First-principles data

We ran vdW-DF-C09 on Sr4Pd8Bi3Sb (space group Fmm2) (remark: doubtful: it includes the strain energy of another functional's geometry) and found that its mixing energy relative to SrPd2Bi and SrPd2Sb in the Pmmn structure is 0.746 meV/atom.
When Sr4Pd8BiSb3 (space group Fmm2) is calculated with HSE06 (remark: doubtful: it includes the strain energy of another functional's geometry), the mixing energy relative to SrPd2Bi and SrPd2Sb in the Pmmn structure is -0.773 meV/atom.